Simulation summary

1. Ag2GeSeS2 (Cmc21): HSE06+D3 enthalpy of formation -0.26 eV/atom
2. Pt₅Cu₆ (R3̄m): DFT-r2SCAN enthalpy of formation -0.16 eV/atom
3. Ga₂Sn₂O₇ (C2/c): DFT-HSE06 enthalpy of formation -1.68 eV/atom
4. Ag₃InGa₂₀S₃₂ (I4̄2m): DFT-HSE06 enthalpy of formation -0.72 eV/atom
5. zinc-blende GaAs (F4̄3m): r2SCAN+rVV10 enthalpy of formation -0.44 eV/atom [lab value: formation enthalpy = -71 kJ/mol (298 K)]
6. Mg₂Au₃Ga (P3̄m1): DFT-r2SCAN enthalpy of formation -0.45 eV/atom
7. Ir₃Si₅ (P2₁/c): DFT-r2SCAN enthalpy of formation -0.67 eV/atom
8. NaCaAlSi₂O₇ (P2₁): DFT-r2SCAN enthalpy of formation -3.10 eV/atom